compound; space group; system; functional; remark; result
missing oxygen atom near the interface of o-Hf0.5Zr0.5O2(100) on a-SiO2; -; 1.9 Å into the amorphous SiO2 from interface 1, at a site bonded to 2 Si; TASK; "one site in one model; a metastable level in HSE06; the same calculation in HSE06 missed its lab check"; trap level Et(+1/0) referenced to EV of orthorhombic Hf0.5Zr0.5O2 0.24 eV
orthorhombic Tl5Y3; Cmcm, No. 63; r2SCAN structure, axes b < a < c; PBEsol; -; "Sharvin conductance per unit area through the (001) plane 0.322 ×10¹⁵ S/m²; Sharvin conductance per unit area through the (100) plane 0.337 ×10¹⁵ S/m²; Sharvin conductance per unit area through the (010) plane 0.295 ×10¹⁵ S/m²; Sharvin conductance per unit area through the (110) plane 0.317 ×10¹⁵ S/m²; Sharvin conductance per unit area through the (101) plane 0.316 ×10¹⁵ S/m²; Sharvin conductance per unit area through the (011) plane 0.314 ×10¹⁵ S/m²"
bare copper(111); -; "(cyclopentadienyl)tris(dimethylamido)hafnium adsorbed on a full inhibitor layer of pyrrole (bound by pyrrole → C4H4N* + ½ H2; 4.0 per nm²), 1.48 nm² cell"; transition-state theory on r²SCAN+rVV10; "not checked against measurements; with estimated vibrations"; "Arrhenius activation energy for molecular desorption (250 °C) 0.81 eV; log10 A (s⁻¹), molecular desorption, 250 °C 19.1; log10(k_des/s⁻¹) for molecular desorption at 150 °C 9.5; log10(k_des/s⁻¹) for molecular desorption at 250 °C 11.3; log10(k_des/s⁻¹) for molecular desorption at 350 °C 12.6"
2H-MoSe2; P63/mmc; Y on Mo's site; r²SCAN+rVV10 with HSE06 band edges; "a charge may not be stable; this method missed its lab check"; lowest stable net charge -3 e